First-principles data

Formula	Symmetry	Method	Calculated band-gap energy [eV]
La2SF4	P42/mnm	HSE06	5.17
Rb₄TlCl₅	I4/m	HSE06	5.08
Rb₂KCaF₅	P4/mmm	HSE06	7.40
RbTlMnSe₂	C2/m	r2SCAN+rVV10	1.70
Sc4Mg5Ag2	P2/m	r²SCAN	0.00
TlGaI₄	P2₁/c	HSE06	3.42
ZrMo₂O₈	C2/m	HSE06	4.29
CeAg₃F₈	R3̄m	HSE06	0.00
CaAuCdIn	Cmc21	r²SCAN	0.00
Yb-124 (Ba₂YbCu₄O₈)	-	HSE06	0.12
LiAgTe	F-43m	HSE06	1.11
TlFeF₆	P3̄1c	HSE06	4.50
Hf₃Fe₂Ga₆	Pmmn	r²SCAN	0.00
CaNiPd₃O₈	R3̄m	HSE06	2.92
Na₃GdCl₆	R3	r2SCAN+rVV10	4.31
Cd₂TeS	R3m	HSE06	0.88
Na₃BiO₃	I4̄3m	HSE06	4.13
RbNaSb₂O₄	C2	HSE06	3.28
C₉H₈OS	P2₁2₁2₁	r2SCAN+rVV10	3.32
CaZn(TeO₃)₂	C2/c	HSE06	4.45
MnIn₂I₈	C2/m	HSE06	2.55
Sr₃WO₅Cl₂	Cmcm	r²SCAN	4.02
BaFe₂OS₂	Pmmn	HSE06	2.49
LaBiSb	Cmce	r2SCAN+rVV10	0.00